antipolar orthorhombic (Pbca) HfO2 with Y on 6.25% of the cation sites and compensating vacancies on 1.56% of the O sites (clamped to the polar phase's (111) plane at -1% biaxial strain, in its own lowest orientation, one quasi-random Hf30Y2O63 cell) was studied in r²SCAN (remark: not checked against measurements), where its calculated band gap (counting any defect levels) equals 4.45 eV.
Within r²SCAN, an Al–vacancy defect pair (Al_{Si}–V_{Si}) in 4H-carborundum in #186 (hk configuration on Si sites, total magnetic moment 3 μ_B for q = -2 and 2 μ_B for q = -3) (remark: the spin is unsure; the pair isn't bound at some charges; such energies were too low in their lab check) is found to have a vertical optical transition energy for electron ionization at q = -3 of 0.58 eV and a vertical emission energy for recombination of a valence band hole with the defect in charge state -3 of 2.03 eV.
A Ga atom (bonded to 4 O; 3.79 Å from the defect) at an O vacancy (charge 0; the missing O was bonded to 3 In and 1 Ga; nearest metals Ga at 1.6 Å, In at 1.8 Å, In at 2.6 Å, In at 2.7 Å and Ga at 3.2 Å) in a-InGaZnO (In:Ga:Zn = 1:4:1) was studied in LAK on r2SCAN geometries (remark: such values missed their lab check; a learned potential made the glass), where its ⁷¹Ga NMR quadrupolar coupling parameter C_Q equals 15.8 MHz.
Within r²SCAN, an O atom (bonded to 3 In and 1 Ga at 1.96 to 2.24 Å) in amorphous In-Ga-Zn oxide (In:Ga:Zn = 3:2:1) (defect-free, quenched sample 7) (remark: such values missed their lab check; a learned potential made the glass) is found to have a ¹⁷O QCC (C_Q) of -1.16 MHz and a quadrupole asymmetry parameter η of 0.69.
Within r2SCAN+rVV10, initially adsorbate-free CoSi2(111) with an outermost Si-Co-Si trilayer, bearing 3.6 adsorbed S atoms per nm² (surface area of 1.10 nm² per cell) (remark: a rebuilt layer, which a real surface needn't reach) is found to have a Bader charge state (average net charge) of newly added S attached to 2 Si of -1.27 e and a mean S-Si bond length for added sulfur bonded to 2 Si of 2.159 Å.
A Ta atom (in C6H18N3Ta; bonded to 3 N, and to 2 O of the surface) of the adsorbed product of the step O-H* + O-Ta(NMe2)4* → (O)2Ta(NMe2)3* + HNMe2 (earlier: Ta(NMe2)5 binds at O-H and loses NMe2 as HNMe2) on amorphous SiO2 with 4.1 OH per nm² (coverage 0.69 per nm²) was studied in r2SCAN ΔSCF on r2SCAN+rVV10 geometries (remark: its lab check passed, but had no case like this; one small patch, and a learned potential made the glass; the surface is metastable, as it has a lower form; its calibration, in a metal, may not carry over; the product may have lower forms; less sure for a transition metal in a compound), where its Ta 4f7/2 core-level binding energy (CLBE, from the surface's pre-adsorption vacuum level, aligned to one measured peak) equals 30.56 eV.
A W–Y defect pair (W_{Hf}–Y_{Hf}) in HfZrO4 (hafnium zirconate) in #7 (polar orthorhombic phase, Hf and Zr in alternate (001) planes, charge -1, spin 1, about C1 symmetry, nucleus: Zr with 7 O at 2.04 to 2.31 Å, 3.43 Å from the atom with the most spin) was studied in HSE, where its Voronoi spin population of the atom equals 0.006 electrons, its s contribution to the site's PAW-sphere spin magnetisation equals 0.001 electrons and its Nd↑ − Nd↓ in the atom's PAW sphere equals 0.004 electrons.
the aqueous cleavage of the Si-B bond of SiH2(OH)-BH3⁻ (a cluster model of boron-doped silicon) by HF2⁻ with NH4⁺ (with 3 extra waters treated explicitly, 1 mol L⁻¹ preassembled etchant, direct pathway involving no adduct) was studied in r2SCAN-D4/SMD//B3LYP-D4 (remark: this method missed its lab check; the change with temperature is unreliable), where its log10(k_Eyring/s⁻¹) per bond at 80 °C with 1 mol/L pre-associated etchant equals 0.3.
A Ga atom (bonded to 4 O; to 5 O without the defect; 3.94 Å from the defect) at an O vacancy with one H 3.0 Å away (charge -1; as H on metal; the missing O was bonded to 3 Ga; the metals nearest to the vacant site are Ga at 1.0 Å, Ga at 1.8 Å, Ga at 2.5 Å, Ga at 3.0 Å and Ga at 3.2 Å) in amorphous Ga2O3 was studied in r²SCAN (remark: such values missed their lab check; a learned potential made the glass; metals trap two of the electrons; includes a lasting rearrangement of the glass), where its ⁷¹Ga NMR quadrupolar coupling parameter C_Q equals 15.9 MHz and its quadrupole asymmetry parameter η equals 0.84.
Within r2SCAN with half a core hole, an O atom (neighbours Ga at 1.85 Å (which has 5 O), Ga at 1.87 Å (4 O), Ga at 2.02 Å (5 O); 1.45 Å from the defect) at an O vacancy (charge +2; the missing O was bonded to 3 Ga; nearest metals Ga at 1.8 Å, Ga at 2.0 Å, Ga at 2.4 Å, Ga at 3.2 Å and Ga at 3.2 Å) in amorphous Ga-Zn oxide (Ga:Zn = 5:1) (remark: such values missed their lab check; a learned potential made the glass) is found to have an O K-edge absorption onset shift relative to the same atom without the defect of -0.09 eV and a defect-induced shift of the same atom's O K-edge absorption centroid of 0.07 eV.
Within PBEsol on r2SCAN geometries, an interstitial Co atom in amorphous hydrogenated silicon carbonitride, a-SiCN:H, containing 21 at.% H (charge state +3, EF at midgap, averaged over the lowest-energy site of each cell) (remark: not checked against measurements; the glass is a bond-switching model; the guest binds to a flaw of the glass in some cells; the glass settled further in some cells; this method may prefer other sites) is found to have a solution energy referenced to bulk Co of 4.52 eV and a solution energy (atomic Co reference) of -1.30 eV.
Within r²SCAN, a (110)-oriented surface of CoSi (cobalt monosilicide) in #198 (B20 structure, 15.5 Å slab, relaxed in the 1×1 cell, cut between atomic planes 0.39 Å apart, with Si outermost on both sides, for the Co atom 1.23 Å below the outermost atom) (remark: r2SCAN probably overstates the clean faces' magnetism) is found to have a vertical shift from the bulk lattice site (positive towards the vacuum) of -0.03 Å, a lateral displacement relative to the bulk-terminated position of 0.06 Å, a Bader charge of -0.31 e, a nearest Co–Si separation of 2.255 Å and an atomic moment μat of 1.04 Bohr magnetons.